Relaxed structures from a DFT study of N2O adsorbed on Ru(0001) precovered with 1.9 (MeCp) per nm²

They can include metastable forms and reference structures, such as a clean host or a free molecule. Learned potentials proposed many of the starting structures, and made any amorphous part.

A slab (C18H21N2ORu100), relaxed in rev-vdW-DF2 with the first 50 atoms held:
142
Lattice="13.5531 0 0 -6.7765 11.7373 0 0 0 22.5" pbc="T T F"
Ru 0 1.565 6
Ru 2.711 1.565 6
Ru 5.421 1.565 6
Ru 8.132 1.565 6
Ru 10.842 1.565 6
Ru -1.355 3.912 6
Ru 1.355 3.912 6
Ru 4.066 3.912 6
Ru 6.777 3.912 6
Ru 9.487 3.912 6
Ru -2.711 6.26 6
Ru 0 6.26 6
Ru 2.711 6.26 6
Ru 5.421 6.26 6
Ru 8.132 6.26 6
Ru -4.066 8.607 6
Ru -1.355 8.607 6
Ru 1.355 8.607 6
Ru 4.066 8.607 6
Ru 6.776 8.607 6
Ru -5.421 10.955 6
Ru -2.711 10.955 6
Ru 0 10.955 6
Ru 2.711 10.955 6
Ru 5.421 10.955 6
Ru 1.355 0.782 8.138
Ru 4.066 0.782 8.138
Ru 6.777 0.782 8.138
Ru 9.487 0.782 8.138
Ru 12.198 0.782 8.138
Ru 0 3.13 8.138
Ru 2.711 3.13 8.138
Ru 5.421 3.13 8.138
Ru 8.132 3.13 8.138
Ru 10.843 3.13 8.138
Ru -1.355 5.477 8.138
Ru 1.355 5.477 8.138
Ru 4.066 5.477 8.138
Ru 6.777 5.477 8.138
Ru 9.487 5.477 8.138
Ru -2.711 7.825 8.138
Ru 0 7.825 8.138
Ru 2.711 7.825 8.138
Ru 5.421 7.825 8.138
Ru 8.132 7.825 8.138
Ru -4.066 10.172 8.138
Ru -1.355 10.172 8.138
Ru 1.355 10.172 8.138
Ru 4.066 10.172 8.138
Ru 6.777 10.172 8.138
Ru 8.122 1.57 10.243
Ru -0.006 6.265 10.248
Ru 0.01 1.565 10.274
Ru 2.712 1.564 10.264
Ru 5.436 1.566 10.289
Ru 10.846 1.565 10.271
Ru -1.362 3.908 10.29
Ru 1.351 3.9 10.275
Ru 4.064 3.917 10.277
Ru 6.763 3.921 10.28
Ru 9.492 3.906 10.292
Ru -2.708 6.265 10.268
Ru 2.711 6.26 10.267
Ru 5.419 6.273 10.273
Ru 8.126 6.264 10.27
Ru -4.065 8.604 10.294
Ru -1.362 8.604 10.27
Ru 1.345 8.609 10.263
Ru 4.074 8.602 10.254
Ru 6.776 8.596 10.275
Ru 2.706 10.942 10.266
Ru 5.425 10.946 10.263
Ru -5.419 10.957 10.28
Ru -2.717 10.957 10.268
Ru -0.007 10.972 10.302
Ru 9.531 0.75 12.327
Ru 12.226 0.756 12.311
Ru -0.017 3.106 12.311
Ru 5.4 3.188 12.332
Ru 1.361 5.472 12.307
Ru 4.077 5.476 12.317
Ru 6.778 5.471 12.339
Ru 9.45 5.491 12.324
Ru 2.702 7.812 12.348
Ru 8.119 7.818 12.333
Ru -4.096 10.148 12.322
Ru -1.329 10.205 12.329
Ru 1.321 10.15 12.331
Ru 4.091 10.171 12.336
Ru 6.802 10.176 12.317
Ru 4.085 0.768 12.351
Ru 6.799 0.769 12.435
Ru 2.691 3.149 12.391
Ru 10.82 3.068 12.408
Ru 8.11 3.249 12.366
Ru -1.37 5.44 12.395
Ru -2.732 7.83 12.444
Ru -0.029 7.813 12.355
Ru 1.363 0.779 12.46
Ru 5.415 7.831 12.463
N 8.232 1.719 13.642
N 9.386 1.455 14.341
C 3.661 2.399 14.448
O 10.221 2.57 14.352
C 2.872 9.157 14.387
C 2.293 0.496 14.544
C 3.699 0.938 14.463
C 2.292 2.842 14.525
C -1.993 5.675 14.503
C -0.599 6.031 14.46
C -2.763 6.935 14.542
C -0.469 7.499 14.459
C 3.078 7.724 14.478
C 4.159 9.835 14.468
C 1.426 1.64 14.6
C 4.537 7.514 14.575
C -1.844 8.036 14.56
C 5.191 8.787 14.606
H 1.933 9.657 14.664
H 4.514 3.012 14.759
H 0.198 5.37 14.815
H -1.486 10.16 14.805
H -2.38 4.739 14.912
H 7 9.943 14.912
H 4.493 0.418 15.005
H -0.539 2.502 15.005
H 2.002 3.783 15
H 4.973 6.612 15.007
H -3.764 6.992 14.975
H 2.369 7.05 14.959
H 0.322 7.978 15.047
H 4.25 10.806 14.964
H -4.766 11.266 14.961
H 13.1 0.746 15.213
C -2.099 9.345 15.244
H -3.156 9.638 15.185
C 0.115 1.679 15.342
H 7.167 8.209 15.281
C 6.478 9.064 15.332
H -1.81 9.275 16.311
H 0.302 1.822 16.424
H 6.26 9.287 16.394

A slab (C18H21N2ORu100), relaxed in rev-vdW-DF2 with the first 50 atoms held:
142
Lattice="13.5531 0 0 -6.7765 11.7373 0 0 0 22.5" pbc="T T F"
Ru 0 1.565 6
Ru 2.711 1.565 6
Ru 5.421 1.565 6
Ru 8.132 1.565 6
Ru 10.842 1.565 6
Ru -1.355 3.912 6
Ru 1.355 3.912 6
Ru 4.066 3.912 6
Ru 6.777 3.912 6
Ru 9.487 3.912 6
Ru -2.711 6.26 6
Ru 0 6.26 6
Ru 2.711 6.26 6
Ru 5.421 6.26 6
Ru 8.132 6.26 6
Ru -4.066 8.607 6
Ru -1.355 8.607 6
Ru 1.355 8.607 6
Ru 4.066 8.607 6
Ru 6.776 8.607 6
Ru -5.421 10.955 6
Ru -2.711 10.955 6
Ru 0 10.955 6
Ru 2.711 10.955 6
Ru 5.421 10.955 6
Ru 1.355 0.782 8.138
Ru 4.066 0.782 8.138
Ru 6.777 0.782 8.138
Ru 9.487 0.782 8.138
Ru 12.198 0.782 8.138
Ru 0 3.13 8.138
Ru 2.711 3.13 8.138
Ru 5.421 3.13 8.138
Ru 8.132 3.13 8.138
Ru 10.843 3.13 8.138
Ru -1.355 5.477 8.138
Ru 1.355 5.477 8.138
Ru 4.066 5.477 8.138
Ru 6.777 5.477 8.138
Ru 9.487 5.477 8.138
Ru -2.711 7.825 8.138
Ru 0 7.825 8.138
Ru 2.711 7.825 8.138
Ru 5.421 7.825 8.138
Ru 8.132 7.825 8.138
Ru -4.066 10.172 8.138
Ru -1.355 10.172 8.138
Ru 1.355 10.172 8.138
Ru 4.066 10.172 8.138
Ru 6.777 10.172 8.138
Ru 1.334 8.628 10.242
Ru 0.002 1.553 10.287
Ru 2.718 1.573 10.277
Ru 5.431 1.568 10.277
Ru 8.131 1.56 10.275
Ru 10.84 1.559 10.278
Ru -1.353 3.904 10.272
Ru 1.356 3.906 10.265
Ru 4.076 3.919 10.29
Ru 6.776 3.912 10.26
Ru 9.489 3.91 10.261
Ru -2.703 6.262 10.282
Ru -0.004 6.263 10.261
Ru 2.689 6.254 10.275
Ru 5.435 6.253 10.276
Ru 8.138 6.263 10.271
Ru -4.059 8.621 10.292
Ru -1.352 8.613 10.259
Ru 4.063 8.615 10.259
Ru 6.793 8.613 10.252
Ru 2.723 10.949 10.297
Ru -5.41 10.964 10.262
Ru -2.703 10.956 10.279
Ru 0 10.958 10.283
Ru 5.405 10.95 10.281
Ru 6.788 0.734 12.341
Ru 4.1 0.797 12.339
Ru 9.513 0.75 12.336
Ru 12.15 0.799 12.334
Ru -0.019 3.102 12.332
Ru 10.849 3.098 12.32
Ru 2.721 3.159 12.327
Ru 9.5 5.51 12.321
Ru -2.719 7.835 12.32
Ru 2.68 7.82 12.306
Ru 5.483 7.843 12.336
Ru 8.148 7.805 12.31
Ru -1.318 10.173 12.328
Ru 1.328 10.199 12.33
Ru 1.363 0.813 12.352
Ru 8.173 3.106 12.355
Ru 5.41 3.159 12.39
Ru -1.376 5.46 12.383
Ru 1.336 5.454 12.365
Ru 4.051 5.527 12.367
Ru 6.816 5.462 12.418
Ru 0.008 7.83 12.439
Ru 4.07 10.147 12.435
Ru -4.055 10.165 12.398
Ru 6.815 10.179 12.371
N 3.958 7.261 13.73
H 4.186 1.093 14.445
C 6.768 2.654 14.439
C -0.294 5.003 14.426
N 4.733 8.116 14.391
O 4.217 9.409 14.372
C 1.25 0.47 14.494
C 8.074 3.307 14.492
C 5.711 3.646 14.507
C 7.786 4.751 14.491
C 6.369 4.97 14.542
C 1.007 5.689 14.492
C -1.369 5.964 14.507
C 0.675 7.137 14.532
C 7.455 9.918 14.513
C 6.917 11.246 14.473
C -0.748 7.301 14.551
C -4.626 10.034 14.559
C -4.295 11.43 14.575
H 6.64 1.612 14.756
H -0.405 3.964 14.761
H 8.519 5.486 14.839
H 5.9 11.485 14.793
H 1.371 7.872 14.937
H 6.905 9.062 14.906
H 1.164 1.436 14.999
H 10.172 3.204 15.035
H 4.766 3.462 15.022
H -2.335 5.751 14.967
H 5.908 5.857 14.978
H -1.25 8.172 14.975
H -3.988 9.277 15.017
C 3.767 0.265 15.085
H 9.314 1.652 15.138
H 2.234 4.057 15.204
H -2.229 11.239 15.198
C 9.208 2.736 15.306
H 3.02 5.654 15.312
C 2.062 5.127 15.418
H 3.592 0.762 16.058
H 9.035 2.905 16.386
H 1.734 5.218 16.471

A slab (C18H21N2ORu100), relaxed in rev-vdW-DF2 with the first 50 atoms held:
142
Lattice="13.5531 0 0 -6.7765 11.7373 0 0 0 22.5" pbc="T T F"
Ru 0 1.565 6
Ru 2.711 1.565 6
Ru 5.421 1.565 6
Ru 8.132 1.565 6
Ru 10.842 1.565 6
Ru -1.355 3.912 6
Ru 1.355 3.912 6
Ru 4.066 3.912 6
Ru 6.777 3.912 6
Ru 9.487 3.912 6
Ru -2.711 6.26 6
Ru 0 6.26 6
Ru 2.711 6.26 6
Ru 5.421 6.26 6
Ru 8.132 6.26 6
Ru -4.066 8.607 6
Ru -1.355 8.607 6
Ru 1.355 8.607 6
Ru 4.066 8.607 6
Ru 6.776 8.607 6
Ru -5.421 10.955 6
Ru -2.711 10.955 6
Ru 0 10.955 6
Ru 2.711 10.955 6
Ru 5.421 10.955 6
Ru 1.355 0.782 8.138
Ru 4.066 0.782 8.138
Ru 6.777 0.782 8.138
Ru 9.487 0.782 8.138
Ru 12.198 0.782 8.138
Ru 0 3.13 8.138
Ru 2.711 3.13 8.138
Ru 5.421 3.13 8.138
Ru 8.132 3.13 8.138
Ru 10.843 3.13 8.138
Ru -1.355 5.477 8.138
Ru 1.355 5.477 8.138
Ru 4.066 5.477 8.138
Ru 6.777 5.477 8.138
Ru 9.487 5.477 8.138
Ru -2.711 7.825 8.138
Ru 0 7.825 8.138
Ru 2.711 7.825 8.138
Ru 5.421 7.825 8.138
Ru 8.132 7.825 8.138
Ru -4.066 10.172 8.138
Ru -1.355 10.172 8.138
Ru 1.355 10.172 8.138
Ru 4.066 10.172 8.138
Ru 6.777 10.172 8.138
Ru 10.859 1.579 10.247
Ru 8.136 6.258 10.24
Ru 0 1.567 10.263
Ru 2.698 1.57 10.254
Ru 5.405 1.574 10.255
Ru 8.148 1.566 10.263
Ru -1.352 3.916 10.294
Ru 1.354 3.906 10.275
Ru 4.066 3.923 10.283
Ru 6.794 3.905 10.297
Ru 9.474 3.9 10.29
Ru -2.707 6.254 10.276
Ru 0.002 6.258 10.267
Ru 2.705 6.272 10.267
Ru 5.422 6.263 10.267
Ru -4.074 8.61 10.279
Ru -1.346 8.602 10.262
Ru 1.347 8.611 10.293
Ru 4.063 8.599 10.278
Ru 6.764 8.607 10.271
Ru -0.009 10.942 10.264
Ru -5.429 10.96 10.284
Ru -2.719 10.961 10.267
Ru 2.719 10.954 10.287
Ru 5.422 10.963 10.263
Ru 4.046 0.773 12.343
Ru 6.718 0.781 12.32
Ru 12.174 0.772 12.328
Ru -0.044 3.129 12.331
Ru 5.411 3.144 12.32
Ru 10.853 3.138 12.333
Ru -1.341 5.442 12.332
Ru 9.503 5.435 12.327
Ru 1.368 5.487 12.324
Ru 4.028 5.522 12.321
Ru -2.72 7.798 12.332
Ru 2.698 7.833 12.329
Ru -4.097 10.174 12.31
Ru 4.099 10.159 12.319
Ru 6.754 10.203 12.322
Ru 9.578 0.745 12.365
Ru 1.355 0.782 12.441
Ru 8.119 3.08 12.419
Ru 2.702 3.161 12.369
Ru 6.768 5.461 12.362
Ru 0.009 7.818 12.442
Ru 8.107 7.826 12.353
Ru -1.361 10.141 12.382
Ru 1.381 10.225 12.383
Ru 5.4 7.83 12.467
N 8.248 0.226 13.745
O 7.811 2.372 14.349
N 7.39 1.036 14.365
C 3.805 2.28 14.408
C 7.724 6.284 14.407
C -2.374 9.234 14.438
C 2.178 0.59 14.538
C 3.635 0.837 14.464
C 1.509 1.863 14.525
C 2.514 2.945 14.513
C 6.386 5.729 14.476
C 5.459 6.878 14.548
C -1 7.341 14.515
C 7.652 7.743 14.469
C -2.401 7.777 14.456
C -1.006 9.691 14.51
C 6.217 8.098 14.581
C -0.137 8.489 14.595
H 4.745 2.761 14.712
H 8.607 5.708 14.711
H -3.235 9.841 14.733
H 0.504 2.02 14.925
H -0.714 6.356 14.893
H 6.284 10.243 14.948
H 4.366 0.218 14.986
H 6.189 4.768 14.956
H 4.461 6.803 14.986
H -3.189 7.213 14.957
H 8.398 8.318 15.026
H -0.705 10.636 14.969
H -5.027 11.441 15.008
H 1.382 4.709 15.059
H 1.774 9.36 15.143
H 3.147 4.899 15.183
H 1.718 7.58 15.243
C 2.318 4.192 15.335
C 5.788 9.331 15.329
H 4.704 9.499 15.254
C 1.136 8.501 15.402
H 2.268 3.942 16.412
H 6.056 9.228 16.399
H 0.891 8.574 16.479

A slab (C18H21N2ORu100), relaxed in rev-vdW-DF2 with the first 50 atoms held:
142
Lattice="13.5531 0 0 -6.7765 11.7373 0 0 0 22.5" pbc="T T F"
Ru 0 1.565 6
Ru 2.711 1.565 6
Ru 5.421 1.565 6
Ru 8.132 1.565 6
Ru 10.842 1.565 6
Ru -1.355 3.912 6
Ru 1.355 3.912 6
Ru 4.066 3.912 6
Ru 6.777 3.912 6
Ru 9.487 3.912 6
Ru -2.711 6.26 6
Ru 0 6.26 6
Ru 2.711 6.26 6
Ru 5.421 6.26 6
Ru 8.132 6.26 6
Ru -4.066 8.607 6
Ru -1.355 8.607 6
Ru 1.355 8.607 6
Ru 4.066 8.607 6
Ru 6.776 8.607 6
Ru -5.421 10.955 6
Ru -2.711 10.955 6
Ru 0 10.955 6
Ru 2.711 10.955 6
Ru 5.421 10.955 6
Ru 1.355 0.782 8.138
Ru 4.066 0.782 8.138
Ru 6.777 0.782 8.138
Ru 9.487 0.782 8.138
Ru 12.198 0.782 8.138
Ru 0 3.13 8.138
Ru 2.711 3.13 8.138
Ru 5.421 3.13 8.138
Ru 8.132 3.13 8.138
Ru 10.843 3.13 8.138
Ru -1.355 5.477 8.138
Ru 1.355 5.477 8.138
Ru 4.066 5.477 8.138
Ru 6.777 5.477 8.138
Ru 9.487 5.477 8.138
Ru -2.711 7.825 8.138
Ru 0 7.825 8.138
Ru 2.711 7.825 8.138
Ru 5.421 7.825 8.138
Ru 8.132 7.825 8.138
Ru -4.066 10.172 8.138
Ru -1.355 10.172 8.138
Ru 1.355 10.172 8.138
Ru 4.066 10.172 8.138
Ru 6.777 10.172 8.138
Ru 8.132 1.556 10.235
Ru 5.421 6.263 10.241
Ru -0.005 1.564 10.264
Ru 2.708 1.572 10.263
Ru 5.423 1.571 10.293
Ru 10.822 1.559 10.296
Ru -1.348 3.912 10.278
Ru 1.362 3.909 10.278
Ru 4.068 3.909 10.297
Ru 6.768 3.907 10.28
Ru 9.495 3.924 10.288
Ru -2.706 6.261 10.263
Ru -0.006 6.262 10.262
Ru 2.713 6.266 10.268
Ru 8.14 6.265 10.271
Ru -4.059 8.612 10.261
Ru -1.359 8.594 10.267
Ru 1.359 8.597 10.281
Ru 4.052 8.609 10.273
Ru 6.769 8.618 10.275
Ru -2.721 10.948 10.266
Ru 0.001 10.939 10.272
Ru -5.426 10.966 10.273
Ru 2.705 10.971 10.282
Ru 5.41 10.965 10.297
Ru 4.073 0.77 12.325
Ru 2.75 3.091 12.332
Ru 0.011 3.161 12.341
Ru 8.132 3.187 12.332
Ru 10.839 3.176 12.349
Ru -1.335 5.505 12.322
Ru 1.328 5.509 12.315
Ru 6.789 5.492 12.309
Ru 9.501 5.481 12.315
Ru -0.011 7.82 12.327
Ru 1.338 10.128 12.322
Ru -1.32 10.178 12.315
Ru 4.038 10.213 12.328
Ru 6.745 10.167 12.316
Ru 6.679 0.704 12.365
Ru 1.338 0.781 12.411
Ru 9.456 0.764 12.429
Ru 12.189 0.767 12.403
Ru 5.449 3.084 12.429
Ru 4.061 5.453 12.367
Ru 5.394 7.831 12.352
Ru 8.128 7.822 12.357
Ru -4.036 10.168 12.363
Ru -2.704 7.81 12.452
Ru 2.691 7.824 12.461
N 7.929 1.582 13.644
N 7.597 2.709 14.358
O 6.227 2.916 14.367
H 10.57 3.417 14.366
C 4.939 6.155 14.412
C -5.172 9.069 14.407
C 0.714 0.697 14.521
C 1.188 2.059 14.463
C 0.04 2.962 14.488
C 3.578 5.67 14.478
C 2.7 6.859 14.54
C -3.588 7.346 14.544
C 4.934 7.622 14.463
C 8.52 7.628 14.479
C -3.849 9.688 14.472
C 12.787 0.752 14.562
C -1.157 2.135 14.564
C 3.516 8.041 14.574
C -2.862 8.586 14.586
H 5.789 5.536 14.726
H 7.463 9.586 14.709
H 2.187 2.358 14.795
H 0.082 3.951 14.95
H 3.317 4.717 14.942
H 3.658 10.188 14.896
C 11.078 2.654 15.038
H -3.193 6.417 14.96
H 1.698 6.825 14.973
H 7.786 6.978 14.957
H 5.695 8.154 15.045
H -1.044 9.685 15.039
H -3.675 10.621 15.016
H -5.501 11.651 15.028
H 5.408 11.725 15.057
H 10.347 1.855 15.213
H -0.908 7.922 15.241
H 2.059 9.502 15.241
C 3.138 9.3 15.305
C -1.586 8.78 15.361
H 11.221 3.24 15.966
H -1.821 8.895 16.437
H 3.421 9.212 16.371

A slab (C18H21N2ORu100), relaxed in rev-vdW-DF2 with the first 50 atoms held:
142
Lattice="13.5531 0 0 -6.7765 11.7373 0 0 0 22.5" pbc="T T F"
Ru 0 1.565 6
Ru 2.711 1.565 6
Ru 5.421 1.565 6
Ru 8.132 1.565 6
Ru 10.842 1.565 6
Ru -1.355 3.912 6
Ru 1.355 3.912 6
Ru 4.066 3.912 6
Ru 6.777 3.912 6
Ru 9.487 3.912 6
Ru -2.711 6.26 6
Ru 0 6.26 6
Ru 2.711 6.26 6
Ru 5.421 6.26 6
Ru 8.132 6.26 6
Ru -4.066 8.607 6
Ru -1.355 8.607 6
Ru 1.355 8.607 6
Ru 4.066 8.607 6
Ru 6.776 8.607 6
Ru -5.421 10.955 6
Ru -2.711 10.955 6
Ru 0 10.955 6
Ru 2.711 10.955 6
Ru 5.421 10.955 6
Ru 1.355 0.782 8.138
Ru 4.066 0.782 8.138
Ru 6.777 0.782 8.138
Ru 9.487 0.782 8.138
Ru 12.198 0.782 8.138
Ru 0 3.13 8.138
Ru 2.711 3.13 8.138
Ru 5.421 3.13 8.138
Ru 8.132 3.13 8.138
Ru 10.843 3.13 8.138
Ru -1.355 5.477 8.138
Ru 1.355 5.477 8.138
Ru 4.066 5.477 8.138
Ru 6.777 5.477 8.138
Ru 9.487 5.477 8.138
Ru -2.711 7.825 8.138
Ru 0 7.825 8.138
Ru 2.711 7.825 8.138
Ru 5.421 7.825 8.138
Ru 8.132 7.825 8.138
Ru -4.066 10.172 8.138
Ru -1.355 10.172 8.138
Ru 1.355 10.172 8.138
Ru 4.066 10.172 8.138
Ru 6.777 10.172 8.138
Ru 10.844 1.561 10.242
Ru 0.004 1.566 10.276
Ru 2.715 1.565 10.267
Ru 5.417 1.571 10.261
Ru 8.135 1.57 10.27
Ru -1.362 3.918 10.28
Ru 1.364 3.911 10.262
Ru 4.062 3.906 10.27
Ru 6.774 3.912 10.281
Ru 9.476 3.911 10.269
Ru -2.719 6.268 10.289
Ru -0.005 6.271 10.275
Ru 2.706 6.255 10.27
Ru 5.418 6.261 10.283
Ru 8.126 6.265 10.266
Ru -4.074 8.614 10.261
Ru -1.359 8.61 10.258
Ru 1.357 8.612 10.265
Ru 4.07 8.607 10.282
Ru 6.776 8.605 10.273
Ru -2.711 10.947 10.276
Ru 5.418 10.948 10.273
Ru -5.422 10.954 10.29
Ru 0.004 10.957 10.274
Ru 2.712 10.954 10.288
Ru 1.368 0.744 12.325
Ru 12.216 0.744 12.322
Ru 4.08 0.792 12.324
Ru 6.75 0.816 12.317
Ru 0 3.112 12.345
Ru 5.408 3.123 12.324
Ru -1.387 5.48 12.315
Ru 4.098 5.494 12.319
Ru 6.754 5.495 12.329
Ru 9.468 5.506 12.322
Ru 2.74 7.829 12.329
Ru 5.422 7.828 12.343
Ru 8.109 7.816 12.334
Ru 4.073 10.134 12.34
Ru -4.114 10.177 12.337
Ru 1.392 10.156 12.337
Ru 6.767 10.17 12.34
Ru 9.481 0.765 12.382
Ru 10.818 3.131 12.354
Ru 1.388 5.472 12.368
Ru -2.718 7.824 12.427
Ru -0.002 7.82 12.375
Ru -1.358 10.206 12.361
Ru 2.723 3.118 12.456
Ru 8.103 3.151 12.453
C 10.362 1.59 14.429
C 0.302 4.483 14.414
C -0.27 9.28 14.422
C 9.005 1.089 14.486
C 8.116 2.27 14.541
C 1.794 2.682 14.538
C 0.365 3.033 14.468
C 10.342 3.054 14.465
C 1.647 5.029 14.488
C -1.983 7.675 14.532
C -0.512 7.85 14.484
C -2.584 8.983 14.498
C -1.528 10.012 14.498
C 8.919 3.46 14.565
C 2.583 3.882 14.593
H -0.592 5.045 14.706
H 0.683 9.726 14.735
H 11.22 0.999 14.759
H 2.146 1.727 14.936
H 9.039 5.613 14.891
H -3.588 9.194 14.875
H 4.205 0.098 15.029
H 8.756 0.145 14.976
H 7.117 2.235 14.981
H -0.399 2.428 14.959
H 11.101 3.604 15.032
H 1.874 5.967 15.001
H -2.457 6.822 15.02
H 0.165 7.189 15.028
H 4.454 4.881 15.058
H 5.977 0.193 15.174
H 4.498 3.111 15.247
H 7.446 4.909 15.223
C 8.527 4.718 15.292
C -1.668 11.269 15.317
C 3.865 4.003 15.373
N 6.28 11.495 16.027
N -6.194 11.16 16.126
O -5.058 10.813 16.208
H 3.634 4.12 16.45
H 8.804 4.629 16.361
H -1.748 11.026 16.394

A slab (C18H21N2ORu100), relaxed in rev-vdW-DF2 with the first 50 atoms held:
142
Lattice="13.5531 0 0 -6.7765 11.7373 0 0 0 27.5" pbc="T T F"
Ru 0 1.565 6
Ru 2.711 1.565 6
Ru 5.421 1.565 6
Ru 8.132 1.565 6
Ru 10.842 1.565 6
Ru -1.355 3.912 6
Ru 1.355 3.912 6
Ru 4.066 3.912 6
Ru 6.777 3.912 6
Ru 9.487 3.912 6
Ru -2.711 6.26 6
Ru 0 6.26 6
Ru 2.711 6.26 6
Ru 5.421 6.26 6
Ru 8.132 6.26 6
Ru -4.066 8.607 6
Ru -1.355 8.607 6
Ru 1.355 8.607 6
Ru 4.066 8.607 6
Ru 6.776 8.607 6
Ru -5.421 10.955 6
Ru -2.711 10.955 6
Ru 0 10.955 6
Ru 2.711 10.955 6
Ru 5.421 10.955 6
Ru 1.355 0.782 8.138
Ru 4.066 0.782 8.138
Ru 6.777 0.782 8.138
Ru 9.487 0.782 8.138
Ru 12.198 0.782 8.138
Ru 0 3.13 8.138
Ru 2.711 3.13 8.138
Ru 5.421 3.13 8.138
Ru 8.132 3.13 8.138
Ru 10.843 3.13 8.138
Ru -1.355 5.477 8.138
Ru 1.355 5.477 8.138
Ru 4.066 5.477 8.138
Ru 6.777 5.477 8.138
Ru 9.487 5.477 8.138
Ru -2.711 7.825 8.138
Ru 0 7.825 8.138
Ru 2.711 7.825 8.138
Ru 5.421 7.825 8.138
Ru 8.132 7.825 8.138
Ru -4.066 10.172 8.138
Ru -1.355 10.172 8.138
Ru 1.355 10.172 8.138
Ru 4.066 10.172 8.138
Ru 6.777 10.172 8.138
Ru -0.005 1.563 10.277
Ru 2.71 1.559 10.273
Ru 5.425 1.561 10.273
Ru 8.131 1.559 10.268
Ru 10.837 1.565 10.278
Ru -1.352 3.906 10.275
Ru 1.353 3.908 10.262
Ru 4.072 3.91 10.272
Ru 6.776 3.917 10.258
Ru 9.482 3.911 10.267
Ru -2.703 6.258 10.29
Ru 0.002 6.265 10.261
Ru 2.699 6.259 10.287
Ru 5.425 6.26 10.282
Ru 8.134 6.26 10.277
Ru -4.062 8.614 10.282
Ru -1.355 8.613 10.261
Ru 1.355 8.609 10.265
Ru 4.067 8.608 10.278
Ru 6.778 8.608 10.264
Ru -2.713 10.95 10.277
Ru -0.001 10.946 10.282
Ru -5.418 10.956 10.261
Ru 2.71 10.952 10.286
Ru 5.414 10.96 10.265
Ru 6.781 0.726 12.338
Ru 4.089 0.785 12.318
Ru 9.515 0.753 12.332
Ru 12.148 0.813 12.34
Ru -0.004 3.106 12.335
Ru 2.718 3.126 12.318
Ru 10.848 3.105 12.325
Ru 4.056 5.503 12.319
Ru 9.494 5.51 12.324
Ru -2.725 7.841 12.322
Ru 5.404 7.826 12.328
Ru 8.147 7.807 12.319
Ru 2.75 7.857 12.328
Ru -1.338 10.184 12.33
Ru 1.356 10.198 12.338
Ru 4.034 10.16 12.338
Ru 1.377 0.801 12.367
Ru 5.4 3.143 12.375
Ru 8.157 3.116 12.367
Ru -1.368 5.479 12.374
Ru 1.37 5.471 12.371
Ru 6.783 5.486 12.438
Ru 0.002 7.841 12.436
Ru 6.763 10.153 12.356
Ru -4.064 10.175 12.458
C 6.818 2.664 14.426
C -0.081 5.028 14.427
C -6.549 11.516 14.42
C 1.543 0.397 14.489
C 8.057 3.431 14.499
C 5.67 3.554 14.491
C 6.208 4.93 14.548
C 7.641 4.85 14.513
C 1.167 5.792 14.494
C -1.221 5.925 14.496
C 0.755 7.216 14.518
C -0.676 7.297 14.541
C 7.149 10.075 14.483
C -4.957 9.8 14.562
C -4.24 11.042 14.599
H 12.861 0.299 14.711
H 6.776 1.612 14.736
H -0.134 3.98 14.747
H 8.292 5.633 14.911
H 1.408 7.993 14.92
H 4.363 0.415 14.989
H 1.7 1.345 15.012
H 4.756 3.273 15.021
H 10.163 3.467 15.028
H -2.15 5.655 15.002
H 5.666 5.761 14.997
H -1.227 8.135 14.968
H -4.561 8.871 14.977
H 6.405 9.43 14.956
H 9.39 1.878 15.201
H 2.521 4.251 15.181
H 3.227 5.888 15.152
H -2.269 10.401 15.247
C 9.227 2.959 15.326
C -2.953 11.257 15.349
C 2.306 5.317 15.363
H 9.052 3.166 16.399
H 2.055 5.442 16.434
H -3.171 11.408 16.424
N 4.901 7.043 17.853
N 3.845 7.233 18.224
O 2.736 7.425 18.608
